1. Rh(CH3)F5···Ga(CH3)2F product complex formed by gas-phase ligand exchange between RhF6 and Ga(CH3)3, spin quartet: ωB97X-D3(BJ) net unpaired spin population on the atoms from the first reactant 2.09